Simulation summary

compound  case  method  remark  core-level N 1s binding-energy shift (relative to N bonded to 2 C and Si in gaseous SiH2(NEt2)2, after adding the adsorbate-free surface's work function) [eV]  initial-state part of the N 1s shift (relative to N bonded to 2 C and Si in gaseous SiH2(NEt2)2, after adding the adsorbate-free surface's work function) [eV]  final-state (screening) part of the N 1s shift (relative to N bonded to 2 C and Si in gaseous SiH2(NEt2)2, after adding the adsorbate-free surface's work function) [eV]
clean (0001) surface of ruthenium  N atom (in C8H20N2Si; bonded to 2 C and Si) of reacted SiH2(NEt2)2 (split into C8H20N2Si (on Ru) and 2 × H (on Ru)), coverage 0.63 per nm²  r²SCAN ΔSCF on r²SCAN+rVV10 geometries  not checked against measurements; other products may be lower  -0.40  1.78  -2.18